arsenopyrite FeAsS(001) surface, film thickness 7.8 Å / PET-MAD-S 1.6 (machine-learned potential) / surface energy: 1.17 J/m2
RuAl2 (space group I4/mmm) / GGA-PBEsol / volume: 13.7 Å³/atom
Nb3WTe6S2, two-dimensional (2D) nanosheet / LDA / density of states within about 0.4 eV of the Fermi level: 0.599 states/eV per atom
W2SSe3 (space group P3m1) / LDA / calculated widest gap near the Fermi level: 0.854 eV / calculated gap between filled and empty levels: 0.854 eV
Rb2ClI(110) surface (space group P4/mmm), film thickness 8.8 Å / r²SCAN / surface energy: 0.15 J/m2
cubic RbCdF3 / HSE06@PBE / calculated widest gap near the Fermi level: 5.083 eV / calculated gap between filled and empty levels: 5.083 eV
HfZrSi2O8 (space group I-4m2), Bi(Hf), 1 out of 4 / GGA-PBE (remark: doubtful) / substitution energy: 8.66 eV
SnSiO4 (space group I41md) / GGA-PBEsol / elastic constant C33: 569.9 GPa / highest zone-centre vibration of the computed cell: 855.0 cm⁻¹ / Poisson's ratio (Hill average): 0.308 / longitudinal speed of sound in a polycrystal: 7.676 km/s / transverse speed of sound in a polycrystal: 4.040 km/s / elastic Debye temperature: 623.5 K
AgAlSSe (space group R3m), Sb substituting for Se, under +3% of biaxial strain in the (0001) plane (on the ordered crystal's own axes), 1 in 7 / LDA / substitution energy: 1.01 eV
wurtzite InP (space group P63mc), (11-20) surface, 10.4 Å film / HSE06@PBE / electron affinity: 3.78 eV; vs experiment: InP (F-43m): electron affinity 4.4 eV (300 K)
Tl2TiF6(11-20) surface (space group P-3m1), film thickness 11.8 Å / PBEsol+U / surface energy: 0.25 J/m2
LiAlF4, (110) slab, thickness ≈ 9 Å, Br substituted for the outermost F / HSE06@PBE / calculated smallest direct gap: 5.868 eV